First-principles data

1. shorted metal-ferroelectric-metal structure of Pca2_1 Hf0.5Zr0.5O2(001) with Ti-terminated TiN(111) as top and bottom electrodes, 8 cation planes thick, ordered alloy, rock-salt TiN strained to fit the film, abrupt single-domain model, polarization counted from cubic fluorite, with 1 O removed for each outermost cation at its top interface, polarized toward the top interface: r²SCAN+rVV10 (remark: not checked against measurements; an energy is sensitive to spin; the reference film became distorted at an interface; includes any change in the interface's reconstruction) reduction energy of the stoichiometric interface (relative to O2 at 0 K, uncorrected) 5.72 eV per O removed
2. short-circuited CoSi2/o-Hf0.5Zr0.5O2/CoSi2 heterostructure (polar Pca2_1 phase, Si-terminated electrodes, all layers (001)-oriented), 8 cation planes thick, ordered alloy, fluorite-type CoSi2 strained to fit the film, abrupt single-domain model, polarization counted from cubic fluorite, with 1 O removed for each outermost cation at its top interface, polarized toward the top interface: PBEsol with a finer k-mesh on r²SCAN+rVV10 geometries (remark: not checked against measurements; the electrode is strained by up to 5.1%; includes any change in the interface's reconstruction) reduction energy of the stoichiometric interface (relative to O2 at 0 K, uncorrected) 4.42 eV per O removed
3. ferroelectric o-phase (Pca21) Hf0.5Zr0.5O2 (001) layer between two grounded W (110) contacts, 8 cation planes thick, ordered alloy, bcc W strained to fit the film, abrupt single-domain model, polarization counted from cubic fluorite, with 1/2 O removed for each outermost cation at its top interface, polarized toward the top interface: LDA on r²SCAN+rVV10 geometries (remark: not checked against measurements; includes any change in the interface's reconstruction) reduction energy of the stoichiometric interface (relative to O2 at 0 K, uncorrected) 4.97 eV per O removed
4. ferroelectric o-phase (Pca21) Hf0.5Zr0.5O2 (001) layer between two grounded Mo (110) contacts, 8 cation planes thick, ordered alloy, bcc Mo strained to fit the film, abrupt single-domain model, polarization counted from cubic fluorite, with 1/2 O removed for each outermost cation at its top interface, polarized toward the top interface: LDA on r²SCAN+rVV10 geometries (remark: not checked against measurements; includes any change in the interface's reconstruction) reduction energy of the stoichiometric interface (relative to O2 at 0 K, uncorrected) 4.92 eV per O removed
5. a shorted capacitor of polar (Pca21) Hf0.5Zr0.5O2 (111) between Ru(0001) electrodes, 6 cation planes thick, ordered alloy, hcp Ru strained to fit the film, abrupt single-domain model, polarization counted from cubic fluorite, with 1 O removed for each outermost cation at its top interface, polarized away from the top interface: RPBE on r²SCAN+rVV10 geometries (remark: not checked against measurements; includes any change in the interface's reconstruction) reduction energy of the stoichiometric interface (relative to O2 at 0 K, uncorrected) 3.39 eV per O removed